With LDA, we obtain for C (carbon) [Fd$\bar{3}$m] (at 2 gigapascals) a calculated E$_{g}$ (direct) of 5.581 eV. When C (diamond, Fd-3m) at ambient pressure is measured, the smallest direct gap is 7.02 eV (single crystal, 295 K, type IIb, optical).

With HSE06@PBE, we obtain for α-tungsten trioxide [P4/nmm] ((001) biaxial strain, ε = -1.5%) a calculated E$_{g}$ (direct) of 2.236 eV. Experimentally, unstrained WO3 (P21/c) has a smallest direct gap of 3.5 eV (direct optical gap, photoelectrochemical).

Calculations on Cs$_{2}$BiPO$_{4}$ [C2] with HSE06 yield a calculated E$_{g}$ (direct) of 2.910 eV.

With HSEsol, we obtain for Ba$_{3}$ZrTi$_{2}$O$_{9}$ [Pmm2] ((001) biaxial strain, ε = +3.6%) a calculated E$_{g}$ (direct) of 3.644 eV.

With LDA, we obtain for AlInSiGeO$_{7}$ [P1] (constrained to the ScInSiGeO$_{7}$ lattice) a calculated E$_{g}$ (direct) of 2.139 eV.

Calculations on RbCOF3 [P21/c] with HSE06 yield a calculated E$_{g}$ (direct) of 8.215 eV.

Calculations on ScCu$_{2}$GaO$_{4}$ [P$\bar{3}$m1] (ε_[0001] = +1.6%, uniaxial) with HSE06 yield a calculated E$_{g}$ (direct) of 3.607 eV.

With PBE, we obtain for GaP [R-3m] a calculated E$_{g}$ (direct) of 1.263 eV. Experimentally, GaP (F-43m) has a smallest direct gap of 2.78 eV (298 K, at zone centre).

With r²SCAN, we obtain for Cd$_{5}$S$_{3}$Se$_{2}$ [R3m] a calculated E$_{g}$ (direct) of 1.226 eV.

Calculations on GaAlN$_{2}$ [Pmn2$_{1}$] ((001) biaxial strain, ε = +0.8%) with HSE06@PBE yield a calculated E$_{g}$ (direct) of 3.962 eV.

Calculations on Rb4Si2GeCS2 [Cm] (+0.8% uniaxial strain along [100]) with PBE+D3 yield a calculated E$_{g}$ (direct) of 1.130 eV.

With HSE06, we obtain for InAl$_{3}$P$_{4}$ [R3m] a calculated E$_{g}$ (direct) of 2.755 eV.